{"compound": "Li2AlTaO5", "space_group": "P4/nmm", "method": "r2SCAN+D4", "E_form [eV per atom]": -2.94}
{"compound": "NpZn2Si2", "space_group": "I4/mmm", "method": "DFT (PBE)", "E_form [eV per atom]": -0.15}
{"compound": "SrIrSn3", "space_group": "I4mm", "method": "DFT (PBE)", "E_form [eV per atom]": -0.47}
{"compound": "Hf2Ti4ZnAl", "space_group": "I4/mmm", "method": "DFT (r2SCAN)", "E_form [eV per atom]": -0.17}
{"compound": "monoclinic Na3Fe2(PO4)3", "space_group": "C2/c", "method": "r2SCAN+U", "E_form [eV per atom]": -2.35}
{"compound": "RuRh8", "space_group": "I4/mmm", "method": "DFT (r2SCAN)", "E_form [eV per atom]": 0.00}
{"compound": "manganese(II) nitride", "space_group": "I4/mmm", "method": "DFT (PBE)", "E_form [eV per atom]": -0.26, "experiment": "formation enthalpy -191.63 kJ/mol (298 K)"}
{"compound": "pavonite (AgBi3S5)", "method": "DFT (PBEsol)", "E_form [eV per atom]": -0.34, "experiment": "formation enthalpy -323.4 kJ/mol (298 K, EMF)"}
{"compound": "lanthanum diphosphide", "space_group": "Pnma", "method": "DFT (r2SCAN)", "E_form [eV per atom]": -1.15}
{"compound": "Li5Sc2Nb2C3", "space_group": "P-3m1", "method": "DFT (r2SCAN)", "E_form [eV per atom]": -0.39}
{"compound": "ZrMn2N", "space_group": "P4/nmm", "method": "r2SCAN+rVV10", "E_form [eV per atom]": -0.96}
{"compound": "Mg4Ni2PtO8", "space_group": "Pmmm", "method": "r2SCAN+U", "E_form [eV per atom]": -2.08}
{"compound": "Fe2GeN3", "space_group": "Cc", "method": "DFT (r2SCAN)", "E_form [eV per atom]": -0.12}
{"compound": "Pb4SnSe5", "space_group": "R-3m", "method": "r2SCAN+rVV10", "E_form [eV per atom]": -0.62}
{"compound": "PbFe3Te3", "space_group": "P2_1/m", "method": "DFT (r2SCAN)", "E_form [eV per atom]": -0.13}
{"compound": "CuMnTe2", "space_group": "I-42d", "method": "DFT (r2SCAN)", "E_form [eV per atom]": -0.29}